## Al2WO6 (P42/mnm)
r²SCAN results
volume: 10 Å³/atom

## hexagonal Hf(0001)/hexagonal AlN(0001)A stack, fit 3
r²SCAN+rVV10 with HSE06 band edges results
remark: this method failed a lab check: a barrier's change between two metals on one substrate
Schottky barrier to the conduction band: 2.66 eV
Schottky barrier to the valence band: 2.99 eV